formula; space group; case; functional; Seebeck coefficient at 600 K (doping 1e+18 per cm³) [μV/K]; Seebeck coefficient at 600 K (doping 1e+19 per cm³) [μV/K]; Seebeck coefficient at 600 K (doping 1e+20 per cm³) [μV/K]; Seebeck coefficient at 600 K (doping 1e+21 per cm³) [μV/K]
BaSrMgAsP; Cmc21; electrons; r2SCAN+SOC; -497; -302; -130; -60
Ba7Cl2F12; P-6; electrons; r2SCAN+SOC; -533; -336; -154; -23